{"compound": "orthorhombic NiSc6Si3", "space_group": "#38", "method": "GGA-PBE", "magnetic moment per atom [μB per atom]": 0.00}
{"compound": "C5H3O2N2Cl", "space_group": "P1", "method": "r²SCAN+D4", "computed bandgap energy [eV]": 2.83}
{"compound": "Tb3Nb2B10", "space_group": "P6/mmm", "system": "no spin", "method": "GGA-PBE", "bulk modulus [GPa]": 207}
{"compound": "Y2Co15Al2", "space_group": "R-3m", "system": "transition: Curie", "method": "PBE force theorem, mean field", "mean-field TC from force-theorem exchange parameters [K]": 1143}
{"compound": "RbCuCl2F", "space_group": "I4/mcm", "method": "HSE", "computed bandgap energy [eV]": 3.42}
{"compound": "rhombohedral COS", "space_group": "#160", "method": "HSE", "computed bandgap energy [eV]": 5.91}
{"compound": "ScBeGe", "space_group": "P63/mmc", "method": "r²SCAN", "mass per unit volume [g/cm³]": 4.50, "cohesive energy [eV/atom]": 4.55, "total density of states (TDOS) at EF [per eV per atom]": 0.418}
{"compound": "ScZnAl", "space_group": "Cmcm", "method": "r²SCAN", "heat of formation [eV/atom]": -0.47}